Calculated properties

formula, symmetry, system, theory, surface energy γ [J/m2]
Na3Sr2SbO6, No. 12, (131) surface, r2SCAN, 0.63
Ta4Nb2C5, No. 12, (10-1) surface, r2SCAN, 1.97